Pb₂ZrTiO₆ [R3m], carbon interstitial defect (Cᵢ) by DD-RSH-CAM -> distance from the C atom to its nearest neighbour, O (charge +4) 1.26 Å, distance from the C atom to its nearest neighbour, O (charge -2) 1.40 Å
CH2NC adsorbed on Ru(0001) by r2SCAN+rVV10//rev-vdW-DF2 (remark: the same calculation in rev-vdW-DF2 missed its lab check) -> formation energy (against CH4(g), NH3(g) and H2(g)) 2.84 eV
CH3CH2CH2CH2 adsorbed on Mo(110) by rev-vdW-DF2 -> net Bader charge on the adsorbate -0.51 e, work function change on adsorption (one adsorbate per 1.12 nm²) -0.69 eV, highest harmonic wavenumber of the adsorbate 3016 cm-1
borosilicate glass with an atomic ratio B:Si = 4:15 (modeled as Si₃₀B₈O₇₂), reaction B-O + HF → B-F + H-O of one molecule with one B-O bond, at one 1.36 Å bond picked as typical, with the attacked B bonded to 3 O, and the leaving O to 1 B and 1 Si at an angle of 143° to the bond, before the molecule comes by r2SCAN+rVV10 (remark: the glass is a bond-switching model) -> Bader charge of the attacked B 2.43 e, Bader charge of the leaving O -1.63 e
the Σ19 (116)[1-10] symmetric tilt grain boundary in bcc V by r2SCAN + Landauer transport (remark: this method missed its lab check; may be that of a magnetically ordered state, which other functionals don't give; may not be converged; its magnetic state is unsure) -> specific resistance 1.64 fΩ m², mean electron reflection probability 68.0 %, Landauer conductance per area 0.4141 ×10¹⁵ S/m²
single-layer HfS₂ stacked on single-layer GaS in the parallel AbbA BcA arrangement, anion positions in capital letters, lowest plane first, strained to remove the lattice mismatch by r2SCAN+rVV10 (remark: not checked against measurements) -> calculated band gap 1.20 eV
zincite (ZnO), substitutional tin on the zinc site (SnZn), defects of charge +2 at 1×10²⁰ cm⁻³, no scattering by free electrons or holes, mean over crystal directions by r2SCAN + T-matrix and Boltzmann transport (remark: this method missed its lab check on dopants that give free carriers; the change in the bonds probably reaches beyond the atoms calculated) -> lattice thermal conductivity at 300 K (with only the defect's mass change) 40.5 W/(m K)
Σ11 (441)/(-2-25)[1-10] asymmetric tilt grain boundary in rock-salt TiN by r²SCAN (remark: not checked against measurements) -> work of separation 3.25 J/m²
C [Fd-3m], Te on C's site, charge +2, no free-carrier scattering, 1e20 defects/cm³ by r2SCAN + T-matrix and Boltzmann transport (remark: this method missed its lab check on dopants that give free carriers) -> mean phonon-defect scattering rate from the mass change alone (4 THz) 7.7 ns⁻¹, mean phonon-defect scattering rate from the mass change alone (6 THz) 170 ns⁻¹, mean phonon-defect scattering rate from the mass change alone (8 THz) 810 ns⁻¹, mean phonon-defect scattering rate from the mass change alone (12 THz) 98 ns⁻¹, mean phonon-defect scattering rate from the mass change alone (16 THz) 59 ns⁻¹, mean phonon-defect scattering rate from the mass change alone (24 THz) 76 ns⁻¹
amorphous InGaZnO₄ with an areal OH density of 6.9 groups/nm², reaction O-H* + O-AlMe2* → (O)2AlMe* + CH4 (later ligand exchange; following O-H* + AlMe3 → O-AlMe2* + CH4; the grafted Al is bonded to one O and one OH of the surface), periodic surface cell, 1.16 nm² by ωB97M-V//r2SCAN+rVV10 (remark: not checked against measurements; one patch of a glass that a learned potential made) -> reaction energy (to the separated products) -0.46 eV, reaction energy (to the adsorbed products, before desorption) -0.62 eV, desorption energy of the gaseous product 0.15 eV
the reaction SiH4* → SiH3* + H* on Rh(111) precovered with 7.0 Cl per nm², 1.01 nm² cell by RPBE//rev-vdW-DF2 (remark: not checked against measurements; an adsorbed state may be short-lived; it may split as it lands) -> reaction energy (each species adsorbed separately) 0.00 eV
Si(001)-2x1 with a chemisorbed H layer, band of the Si-H stretch of SiH bonded to three Si (one mode per cell) at the reacting site after the step BH3(g) + H* → BH2* + H2(g) (at a surface Ge atom next to Si), supercell cross-section 2.4 nm² by PBEsol (remark: not checked against measurements; the product may have lower forms) -> infrared intensity (per cell, field normal to the surface) 8.6 km/mol
a-SiO₂ in the dried state (surface concentration of free OH: 1.4/nm²) with Si sites that are strained and exposed, reaction MoO2Cl2 → MoO2Cl2* (in which the surface's O-Si bond parts) at a full inhibitor layer of butanethiol (bound by BuSH → C4H9S* + H*; 0.7 per nm²), 1.45 nm² supercell, gas pressure 10 Pa by transition-state theory on rev-vdW-DF2//r2SCAN+rVV10 (remark: not checked against measurements; an unconfirmed saddle; one patch of a glass that a learned potential made; the slab has a lower form; with estimated vibrations) -> Arrhenius activation energy of the reaction from the adsorbed state (400 °C) 0.11 eV, log10 of the rate constant of the reaction from the adsorbed state in s⁻¹ (400 °C) 11.0, log10 of the reverse rate constant in s⁻¹ (400 °C) 6.3, log10 of the forward rate per site in s⁻¹, ignoring the reverse reaction (400 °C) 1.6
baddeleyite-type HfO₂, rhodium interstitial defect (Rhᵢ), N↑ − N↓ equivalent to 1 μB at q = +2 and 0 μB at q = +1 by HISS (remark: such values missed their lab check) -> emission width at 0 K (electron capture at charge +2) 0.52 eV
TiC [Fm-3m], dissolved Cu, rich limits set by the pure elements or spontaneous vacancies, ignoring other compounds by PBEsol on r2SCAN geometries (remark: the same calculation in r2SCAN missed its lab check; this route is in doubt) -> equilibrium activation energy of diffusion by Ti vacancies, from its most stable site (Ti-rich) 9.24 eV, equilibrium activation energy of diffusion by Ti vacancies, from its most stable site (C-rich) 7.23 eV
NiSi [Pnma], substitutional cobalt on the silicon site (CoSi), element-rich limits at μi = μi(pure element) or where a vacancy formation energy reaches zero, other compounds neglected by r²SCAN (remark: not checked against measurements) -> solution energy (Ni-rich, Co from bulk Co) 0.52 eV, solution energy (Si-rich, Co from bulk Co) 1.47 eV